Crystal	Symmetry	Case	Method	Remark	Isotropic hyperfine parameter a(⁶⁹Ga) [MHz]	Axial hyperfine coupling constant b of ⁶⁹Ga (with A∥ = a + 2b) [MHz]
IGZO (InGaZnO4)	P2/m	O self-interstitial neighboring substitutional Si on the Ga site, Ga and Zn ordered in rows, charge 0, spin 1/2, about C1 symmetry, nucleus: Ga with 5 O at 1.83 to 2.16 Å, 3.46 Å from the atom with the most spin	PBEsol on HSE06 geometries	this charge is never the stable one; the isotropic part lacks core polarization	-39.0	3.03
beta-Ga2O3	C2/m	Cr on Ga's site, charge 0, spin 3/2, on the Ga site with 6 O at a mean 2.00 Å, about Cs symmetry, nucleus: Ga with 4 O at 1.83 to 1.87 Å, 3.35 Å from the atom with the most spin, mean of 2 alike	r2SCAN on HSE06 geometries	the isotropic part lacks core polarization; in a test radical the isotropic part was over 25% off the all-electron value	14.7	0.82